rev-vdW-DF2 run on reaction Pt(MeCp)* → Pt* + (MeCp)* on Si-terminated PtSi(011) (axes b < a < c) (remark: this method missed its lab check; the saddle is mainly another motion than the bond's breaking) finished: activation barrier from the adsorbed reactant = 0.61 eV
B2GP-PLYP-D3(BJ)//ωB97X-D3(BJ) run on ionizing electron collision that splits a free SeF molecule to give F + Se⁺ + 2e (remark: not checked against measurements) finished: thermochemical threshold energy at 0 K = 12.97 eV